Simulation summary

AsSSbSe2 (C2/m, no. 12) was studied in PET-OMat-S+D3(BJ) (machine-learned potential) (remark: doubtful: the cell and its end members may not have kept one structure), where its ΔH_mix relative to Sb2SSe2 (R-3m) and As2SSe2 (R-3m) equals 12.45 meV per atom.